First-principles data

At the r2SCAN level, ordered Ba0.5Ca1.5SnSb2 (C2, #5) (at a pressure of 2 GPa) shows a maximum distance from Ca to its first-shell neighbors of 3.469 Å and a ΔV/V_0 of -4.271 %.
According to HSE06, triclinic CaGe2O5 (+3% isotropic strain within the (010) plane) has a maximum distance from Ca to its first-shell neighbors of 3.208 Å and a strain perpendicular to the (010) plane of -1.568 %.
According to r2SCAN, CaSc2O4 (Pnma, #62) (+3% [010] uniaxial strain) has a maximum distance from Ca to its first-shell neighbors of 2.646 Å and an average lateral strain of -0.739 %.
At the HSE06 level, Ca3ScNSb2 (Immm) (-0.5% uniaxial strain along [010]) shows a maximum distance from Ca to its first-shell neighbors of 2.578 Å and an average lateral strain of 0.084 %.
According to HSE06, ordered Ba0.5Ca0.5TiO3 (Pmm2, #25) has a maximum distance from Ca to its first-shell neighbors of 2.935 Å.
At the PBEsol level, Ca4FeNi2C5 (C2/m) (-1.5% biaxial strain in the (001) plane) (remark: not the ground state) shows a maximum distance from Ca to its first-shell neighbors of 3.162 Å and a strain perpendicular to the (001) plane of 1.806 %.
At the r2SCAN+rVV10 level, CaSnCl4 (C2/m) (+1.2% biaxial strain in the (100) plane) shows a maximum distance from Ca to its first-shell neighbors of 2.767 Å and a strain perpendicular to the (100) plane of -1.488 %.
According to r2SCAN, Ca2TaO3 (Immm, #71) (at a pressure of 12 GPa) has a maximum distance from Ca to its first-shell neighbors of 2.312 Å and a ΔV/V_0 of -6.136 %.
According to r2SCAN, CaAu5Si2 (Immm, #71) (+1% [010] uniaxial strain) has a maximum distance from Ca to its first-shell neighbors of 3.836 Å and an average lateral strain of -0.376 %.
According to r2SCAN, Ca2CuO3 (Immm, #71) (at a pressure of 20 GPa) has a maximum distance from Ca to its first-shell neighbors of 2.385 Å and a ΔV/V_0 of -12.01 %.
According to r2SCAN, Ca3Y (Cmmm) (at 4 GPa) has a maximum distance from Ca to its first-shell neighbors of 4.221 Å and a ΔV/V_0 of -14.04 %.
At the r2SCAN level, Ca5Pt4 (C2/m) (+2.25% biaxial strain in the (001) plane) shows a maximum distance from Ca to its first-shell neighbors of 3.274 Å and a strain perpendicular to the (001) plane of -2.530 %.